First-principles data

crystal & case & theory & remark & result \\
\hline
(110)-oriented silicon terminated with one hydrogen per topmost surface atom & reaction Si-H* + SiMe3(NMe2) → Si-NMe2* + SiHMe3 (SiMe3(NMe2) = (dimethylamino)trimethylsilane), 1.25 nm² supercell & ωB97M-V//r²SCAN+rVV10 & not checked against measurements & ΔE$_r$ for forming the adsorbed products from the non-interacting reactants -0.17 eV; net reaction energy with reactants and products at infinite separation 0.21 eV; ΔE$_{des}$ (gaseous product) 0.38 eV \\
Ru(0001) (clean surface) & reaction [C2H5S]* + Ru(tmm)(CO)3 → [C2H5S]Ru(tmm)(CO)2* + CO (Ru(tmm)(CO)3 = tricarbonyl(trimethylenemethane)ruthenium) at a full inhibitor layer of ethanethiol (bound by EtSH → C2H5S* + ½ H2; 6.3 per nm²), 1.57 nm² supercell & rev-vdW-DF2//r²SCAN+rVV10 & not checked against measurements; from a constrained structure, not a true saddle & transition-state energy referenced to the reactants at infinite separation 5.01 eV; barrier height measured from the adsorbed state 5.29 eV \\